Computed values

FeCo2PtN [P4/mmm] by r2SCAN meta-GGA → lattice constant a 3.764 Å, lattice constant c 3.898 Å
Zr3AlN2 [P63/mmc], O substituting for N, 1 in 12 by r2SCAN meta-GGA → lattice constant a 3.223 Å, lattice constant c 19.85 Å, mean distance from the doped site to its 6 nearest neighbours 2.335 Å, change in volume per atom -0.038 %
Ba3Ti2PbO9 [P-3m1] by DFT (PBEsol) → lattice constant a 5.745 Å, lattice constant c 7.056 Å
Rb2TeBr4I2 [I4/m, no. 87] by r2SCAN meta-GGA → lattice constant a 7.789 Å, lattice constant c 11.60 Å